| crystal | space group | system | theory | remark | result |
|---|---|---|---|---|---|
| amorphous In-Ga-Zn oxide (In:Ga:Zn = 2:3:1) | - | O atom (bonded to 3 In and 1 Ga; 2.84 Å from the defect) at an O vacancy (charge +2; the missing O was bonded to 2 In, 1 Ga and 1 Zn; nearest metals In at 2.1 Å, Ga at 2.2 Å, In at 2.3 Å, Zn at 2.6 Å and In at 3.2 Å) | HSE06 on r²SCAN geometries | such values missed their lab check; a learned potential made the glass | ¹⁷O NMR quadrupolar coupling parameter C_Q 2.73 MHz |
| MgO:Cd (rock salt, 1 Cd_Mg in 16 f.u.) | - | stress-free, space group Im-3m, pseudocubic axes a ≤ b ≤ c | PBEsol | the same calculation in PBEsol on the r2SCAN+rVV10 structure missed its lab check | ε_∞,aa 3.34; electronic dielectric constant ε_∞ along b 3.34; high-frequency dielectric constant along c 3.34 |
| alpha-Al2O3 | R-3c | Rh on Al's site, charge -2, spin 1, about C3 symmetry, nucleus: O with 4 Al at 1.80 to 2.08 Å, 4.25 Å from the atom with the most spin, mean of 3 alike | DD-PBE0 on HSE06 geometries | - | a_iso(¹⁷O) -1.70 MHz; anisotropic ¹⁷O hyperfine coupling constant b (A∥ = a + 2b) -0.26 MHz; net spin within the atom's Voronoi cell 0.002 electrons |
| clean GaAs(001)-c(4×4)α | - | reaction H2S(g) → SH* + H* (dissociative adsorption; SH goes to the Ga atom and H to the As atom) at the two atoms of one dimer (bare Ga and bare As), the dimer is the middle one of its block, 1.28 nm² cell | transition-state theory on rev-vdW-DF2//r²SCAN+rVV10 | r2SCAN+rVV10 missed its lab check on barriers | decadic logarithm of the rate per available site in 1/s, from the gas phase over the barrier, at 1 Torr and 400 °C 0.9; decadic logarithm of the rate per available site in 1/s, from the gas phase over the barrier, at 1 Torr and 550 °C 1.2; decadic logarithm of the rate per available site in 1/s, from the gas phase over the barrier, at 1 Torr and 700 °C 1.5; log k (base 10, s⁻¹) referenced to the adsorbed state, T = 400 °C 7.3; log k (base 10, s⁻¹) referenced to the adsorbed state, T = 550 °C 8.2; log k (base 10, s⁻¹) referenced to the adsorbed state, T = 700 °C 8.8 |
| a-InGaO (In:Ga = 1:2) | - | Ga atom (bonded to 5 O at 1.87 to 2.14 Å), quenched structure 7, no defects | r2SCAN | such values missed their lab check; a learned potential made the glass | C_Q (e²qQ/h) of ⁷¹Ga 16.9 MHz; quadrupole asymmetry parameter η 0.84 |
| monoclinic hafnium dioxide | - | (Sn_Hf + Si_Hf) complex, charge +1, spin 1/2, about C1 symmetry, nucleus: Hf with 7 O at 2.04 to 2.21 Å, 2.18 Å from the atom with the most spin | DD-PBE0 on HSE06 geometries | - | net spin within the atom's Voronoi cell -0.011 electrons |
| a-GaZnO (Ga:Zn = 5:1) | - | O atom (bonded to 3 Ga at 1.87 to 1.94 Å), quenched structure 6, no defects | r2SCAN | such values missed their lab check; a learned potential made the glass | ¹⁷O NMR quadrupolar coupling parameter C_Q 6.01 MHz; quadrupole asymmetry parameter η 0.37 |
| initially bare (110)-oriented rutile GeO2 after a surface uptake of 5.6 × 10¹⁴ HF/cm² | - | removal of one surface atom as H2O(g), 1.07 nm² supercell | RPBE//r²SCAN+rVV10 | not checked against measurements; an upper bound; sensitive to the slab's thickness | minimum removal energy over the sites sampled, any ligands coming from the surface 2.48 eV |
| a-In–Ga–Zn–O with cation ratio In:Ga:Zn = 3:1:1 | - | quenched structure 6, no defects | HSE06 ΔSCF on r²SCAN geometries | such values missed their lab check; a learned potential made the glass | change in mean BE(O 1s) − mean BE(In 3d) vs. crystalline In2O3 -0.02 eV; change in the average O 1s − Ga 2p binding energy difference relative to crystalline β-Ga2O3 -0.41 eV; change in mean BE(O 1s) − mean BE(Zn 2p) vs. crystalline ZnO -0.30 eV |
| LaF3(0001) surface | - | ligand transfer F* + SiBr(CH3)3 → Br* + SiF(CH3)3, which hands Br to a top La atom (originally bonded to 9 F), 1.33 nm² supercell | r²SCAN+rVV10 | not checked against measurements | pre-reaction adsorption energy, negative for a bound state -0.64 eV; energy of reaction between the separated reactants and the separated products -0.65 eV; energy change from the separated reactants to the products as adsorbed, desorption not included -0.37 eV |
| reaction AlH(CH3)2* → AlH(CH3)* + CH3* on Al/Ni-terminated NiAl(110) precovered with 2.4 dmap per nm² | - | 1.64 nm² cell, dmap: 1-dimethylamino-2-propoxide | RPBE//rev-vdW-DF2 | the layer rearranges into a lower form than its reference; the layer has a lower arrangement that the search missed | E_a of the reverse step, with the products adsorbed apart as the reference 0.56 eV |
| penetration of atomic fluorine into the silicon-terminated (110) surface of Mo3Si | - | most weakly bound F adatom at a coverage of 10.3 atoms/nm² (7 per cell), the rest remaining adsorbed, from its most stable surface site to its most stable subsurface site within 2.15 Å of the surface | BEEF-vdW on rescaled rev-vdW-DF2 geometries | not checked against measurements; metastable, as a structure with another adatom moved lies lower; the saddle leads to a state with another adatom moved | overall energy barrier without zero-point correction 5.13 eV |
| cubic carborundum | F-43m, cubic | substitutional Ti on the Si site at the C core of the Lomer edge dislocation, Burgers vector 1/2⟨110⟩, line along ⟨110⟩, glide plane (001), core structure: 5/7 ring, one defect per 12.3 Å of line | r2SCAN | the crystal between the cell's cores is strongly sheared | nearest-neighbor distance of Ti at the dislocation core, charge state 0 2.04 Å; Löwdin charge on Ti at the dislocation core in charge state 0 1.24 e; lowest-energy site to core center distance (q = 0) 3.1 Å; ΔV/V (Voronoi) of its most favorable site in the clean core (q = 0) 19.8 % |
| interstitial O near the SiO2/Si0.75Ge0.25(001) interface, with the Si0.75Ge0.25 strained to Si | - | 3.7 Å into the amorphous SiO2 from interface 2, bonded to 1 O + 1 Si at charge 0, bonded to 2 Si at charge -2, Fermi level at the VBM of Si0.75Ge0.25, against O2 molecules | HSE06 | one site in one model; the defect moves or rebonds away from this site; not checked against measurements | ΔE_f, charge state -2 1.96 eV |
| an extra Rh atom in amorphous GeSe | - | mean over cells' lowest sites | DD-PBE0 on r²SCAN geometries | not checked against measurements; a learned potential made the glass | (+3/+1) level relative to the valence band maximum 0.27 eV; (+1/0) level relative to the valence band maximum 0.69 eV |
| porous OSG (SiCOH) with CH3/Si = 2/3 (Si27C18O45H54 cell) | - | reaction Si-CH3 + CH3OH → Si-OCH3 + CH4 of one molecule with one Si-CH3 bond, in the product state for a single 1.84 Å bond selected for its low transition-state energy, attacked Si coordinated by 3 O and 1 C, leaving C by 3 H and 1 Si at 111°, 111° and 112° to that bond | r²SCAN+rVV10 | the glass is a bond-switching model | separation between the Si under attack and the incoming molecule's O 1.62 Å |
| wurtzite gallium(III) nitride | - | (Li_i + Sc_Ga) complex, charge state +1 | r2SCAN | such values missed their lab check | initial-state chemical shift of the nitrogen 1s binding energy for one atom 0.1 Å from the centre of the defect, referenced to the perfect lattice 0.15 eV; initial-state chemical shift of the nitrogen 1s binding energy for one atom 3.1 Å from the centre of the defect, referenced to the perfect lattice 0.52 eV; mean initial-state N 1s binding energy shift of 2 atoms at 3.2 Å from the defect centre, relative to the pristine crystal 0.59 eV; mean initial-state N 1s binding energy shift of 3 atoms at 3.3 Å from the defect centre, relative to the pristine crystal -0.11 eV; initial-state chemical shift of the nitrogen 1s binding energy for one atom 4.4 Å from the centre of the defect, referenced to the perfect lattice 0.54 eV |
| the aqueous half-reaction [TiF(H2O)5]³⁺ + e⁻ ⇌ [TiF(H2O)5]²⁺ | - | - | r²SCAN-D4/SMD//B3LYP-D4 with 12 explicit outer waters | the method's mean absolute error on like measurements is 0.30 V | standard reduction potential vs. SHE 0.14 V |
| the reaction Sc(Me-amd)3* → Sc(Me-amd)2* + Me-amd* on Al/Sc-terminated Al3Sc(111) precovered with 3.4 C2H5 per nm² | - | 2.03 nm² cell, Me-amd: N,N'-dimethylacetamidinate | harmonic transition-state theory on rev-vdW-DF2 | this method missed its lab check on clean surfaces' barriers; the saddle has no imaginary mode on a rigid slab; may be too fast, as any rise to the separated fragments isn't counted | log10 k_fwd (s⁻¹) at 200 °C 5.9; log10 k_fwd (s⁻¹) at 300 °C 6.8; log10 k_fwd (s⁻¹) at 400 °C 7.4; decadic logarithm of the reactive sticking coefficient at 300 °C in the absence of blocking by the layer -4.8 |
| a (100) superlattice of anatase TiO2 and HfO2 | - | 2 and 2 cation planes in turn, stress-free, space group P2/c, the ideal anatase cell's axes | PBEsol | the same calculation in r2SCAN+rVV10 missed its lab check; functionals give different space groups | soft-mode wavenumber along a 240 cm^-1; soft-mode frequency ω_s in the b direction 76 cm^-1; soft TO mode frequency for E ∥ c 177 cm^-1; fractional soft-mode contribution to ε_ion along a 0.44; soft-mode dielectric strength normalised to the sum over all polar phonons (E ∥ b) 0.21; fraction of the c-axis ionic permittivity due to the soft mode 0.26 |
| pristine tungsten (100) surface | - | one impact of a neutral 25 eV He atom, normal incidence, impact line 1.45 Å from a top W atom and 1.35 Å from another W atom 1.5 Å below the top, slab at 0 K, at peak force on the projectile | r2SCAN | not checked against measurements; one trajectory, not a mean | system potential energy measured from that of the unperturbed target and the free projectile 19.35 eV |
| gas-phase dissociative electron attachment e⁻ + Se(NEtMe)2 → Se(NEtMe) + NEtMe⁻ | - | - | PBE0-D3(BJ)//ωB97X-D3(BJ) | not checked against measurements | thermochemical threshold at 0 K 1.17 eV |
| (2×1) phase of H-capped Si(001) | - | reaction Si(SiH3)4(g) + H* → Si(SiH3)3* + SiH4(g) (exchange with a surface group; the two bonds swap partners) at a surface Si atom, cell area 2.36 nm² | r²SCAN+rVV10 | not checked against measurements | adsorption energy prior to reaction (negative values indicate binding) -0.53 eV; net energy change from isolated reactants to isolated products -0.54 eV; net energy change for adsorption plus surface reaction, starting from separated reactants and excluding product desorption -0.56 eV; energy change on desorption of the product molecule (adsorbed → gas) 0.03 eV |
| bare InP(110) | - | O atom (in CH3O; bonded to C, and to In of the surface) of the adsorbed product of the step MeOH → OMe* + H* (MeOH dissociates at a bond to H), coverage 0.68 per nm² | r²SCAN+rVV10 | the product may have lower forms | d(O–C) 1.41 Å; O–In(surf) bond length 2.02 Å; height relative to the topmost heavy atom of the surface before adsorption 1.3 Å |